DFT results

isolated neutral Ni–Xe diatomic system, lowest-lying state found, unrestricted orbitals | scalar-relativistic r2SCAN | N↑ − N↓ at 0.3 Å separation 2 | N↑ − N↓ at 0.35 Å separation 2 | N↑ − N↓ at 0.45 Å separation 2 | N↑ − N↓ at 0.5 Å separation 2 | N↑ − N↓ at 0.6 Å separation 2 | N↑ − N↓ at 0.8 Å separation 0.00
MoO(H₂O)(NH)* dissociation to MoO(NH)* + H₂O* on β-Mo₂N(001) (Mo/N termination) | rev-vdW-DF2 (remark: this method puts whole depositions too far uphill) | reaction energy for separately adsorbed reactants and products -0.05 eV
gas-phase reaction AlH2Ph → AlH + C6H6 | PBE0-D3(BJ) (remark: not checked against measurements) | single-step barrier height in enthalpy at 298 K 279.2 kJ mol⁻¹ | STS − S_reactants at 298 K and 1 bar, single step 11 J/(mol K)
an SnS-type monolayer of SnS, at +2% biaxial strain, in a form with the polar displacement turned along the zigzag axis, on the polar form's lattice | PBEsol (remark: not checked against measurements) | E − E_polar 6.15 meV per 4-atom cell
interstitial H in amorphous In-Ga-Zn oxide (In:Ga:Zn = 2:3:1), Fermi level at the conduction band minimum, against ½H2 | HSE06 (relaxed in HSE06) (remark: a learned potential made the glass; not checked against measurements) | formation energy standard deviation among defect sites, charge +1 0.24 eV | σ(E_form) over sites (q = -1, hydride only at q = -1) 0.35 eV
non-crystalline SiO₂ with 4.1 surface OH groups per square nanometer, reaction O-[C3H9Si]* + Zr(NMe2)4 → O-Zr(NMe2)3* + [C3H9Si]NMe2 (Zr(NMe2)4 = tetrakis(dimethylamido)zirconium) at a full inhibitor layer of (dimethylamino)trimethylsilane (bound by SiMe3(NMe2) + H* → SiC3H9* + C2H7N; 2.8 per nm²), A = 1.45 nm² per cell | r2SCAN+rVV10 (remark: one patch of a glass that a learned potential made; the slab has a lower form) | Bader charge on the reacting O atom in the transition state -1.68 e | Bader charge on the reacting Si atom in the transition state 2.96 e | Bader charge on the reacting Zr atom in the transition state 2.33 e | Bader charge on the reacting N atom in the transition state -1.22 e
interstitial H near the monoclinic HfO₂(001)/amorphous SiO₂ interface, 0.5 Å into the amorphous SiO2 from interface 1, bonded to 1 O at charge +1, bonded to 2 Hf at charge -1, Fermi level at the VBM of monoclinic HfO2, against H2 molecules | HSE06 (remark: one site in one model; not checked against measurements) | defect formation energy in charge state +1 -3.78 eV
wurtzite Zn₀.₆₇Mg₀.₃₃O doped with 8.33% Sr on the cation sites, zero stress, single Zn₂₈Mg₁₆Sr₄O₄₈ SQS, homogeneous polarization switching via the nonpolar h-BN-like phase | HSE06 on r2SCAN+rVV10 geometries | theoretical bandgap energy (at the transition state) 3.3 eV